DFT results

ThNbB4 [Cmmm] / r2SCAN / bulk modulus: 213 GPa
V2Nb3Ge [No. 5] / r2SCAN / formation energy: -0.25 eV per atom
GeMo2N4 [No. 7] / r2SCAN / volume: 10.9 Å³ per atom
MgCu2O4 [No. 227] / r2SCAN+U / magnetic moment: 0.57 μB per atom
ReMo7Si16 [No. 123] / PBEsol / volume: 13.2 Å³ per atom
Ir4As3 [No. 62], (010)-oriented surface / r2SCAN / work function: 5.11 eV
Pb2TiO6 [P42/mnm] / r2SCAN+rVV10 / volume: 12.7 Å³ per atom
monoclinic CuO [C2/c], double counting: following, bands: pbesol, kelvin: 600 / PBEsol+DMFT at 600 K with no U on the anions, paramagnetic / mass enhancement by DMFT: 1.14 / electronic heat capacity coefficient γ by DMFT, per formula unit: 2.3 mJ/(mol K²) / paramagnet's largest lasting local moment along one axis by DMFT: 0.07 μB / largest instantaneous local moment along one axis by DMFT: 0.63 μB
Al6FeCrHf4 [No. 164] / r2SCAN / magnetic moment: 0.07 μB per atom
Be4ScC2N [No. 160], (01-18)-oriented surface / r2SCAN (remark: may be polar) / surface energy: 1.43 J/m²
Zr2Sc5S8 [No. 139], (001)-oriented surface / r2SCAN+rVV10 / surface energy: 0.83 J/m²
Sr2O4 [No. 8] / r2SCAN / magnetic moment: 0.00 μB per atom
Sn7Fe5 [No. 107] / r2SCAN / magnetic moment: 0.00 μB per atom
BiK3Te3 [No. 198] / r2SCAN+rVV10 / density: 4.34 g/cm³ / energy above competing phases: -13 meV/atom / cohesive energy: 2.78 eV/atom
FeCoNa2O6 [No. 12] / r2SCAN / volume: 9.8 Å³ per atom
WIn2CuO4 [No. 2] / r2SCAN / formation energy: -1.51 eV per atom
MoScO3 [No. 161] / r2SCAN+U / calculated least direct gap: 3.42 eV
AlScSiO5 [No. 14] / r2SCAN / calculated least direct gap: 5.50 eV
Al3NiGe3 [No. 164] / PBEsol / density: 4.46 g/cm³ / states at Fermi level: 0.20 per eV per atom
MgB12H10 [Imma] / r2SCAN / density: 0.94 g/cm³ / energy above competing phases: -22 meV/atom / cohesive energy: 4.59 eV/atom
Mo2NiO6 [No. 12] / r2SCAN+U / largest atomic moment: 1.70 μB / magnetisation: 0.00 T / lead of parallel spins over the best other order: -7 meV per magnetic atom
OsFeY [No. 74], double counting: fixed, kelvin: 600 / r2SCAN+DMFT at 600 K with a fixed double counting / magnetic ions' share of the states at the poorer edge of the gap by DMFT, taken as 0 if there is no gap or a wide band sets it: 0.00 %
In7Pd10 [No. 162] / r2SCAN / density: 10.34 g/cm³ / energy above competing phases: 67 meV/atom / cohesive energy: 3.92 eV/atom / states at Fermi level: 0.35 per eV per atom
V4SrN4 [No. 87], double counting: fixed, bands: r2scan, kelvin: 600 / r2SCAN+DMFT at 600 K with a fixed double counting / magnetic ions' share of the states at the poorer edge of the gap by DMFT, taken as 0 if there is no gap or a wide band sets it: 0.00 %